Computed values

* Tl2BiPuS4 (P2/m, monoclinic): HSE06 computed band gap 1.60 eV
* C5H3NO3S (Pna2_1, orthorhombic): HSE06 computed band gap 3.15 eV
* C10H11BrN3O3Re (P-1): HSE06 computed band gap 4.41 eV
* CsHgPuSe3 (Cmcm, orthorhombic): HSE06 computed band gap 1.81 eV
* SrMgSbI (R-3m, rhombohedral): HSE06 computed band gap 2.03 eV
* Li4MgN3H3 (Imm2, orthorhombic): HSE06 computed band gap 4.07 eV
* CaPH (P2_1/m, monoclinic): HSE06 computed band gap 1.28 eV
* Li2BaSrH6 (Fm-3m, cubic): HSE06 computed band gap 3.06 eV